DFT results

BeZn2SeTe2 (space group No. 186) / r2SCAN+D3(BJ)-ATM / calculated band gap: 1.37 eV
In2Ga2AsP3 (space group No. 160), at 1 GPa / HSE06 / calculated band gap: 0.77 eV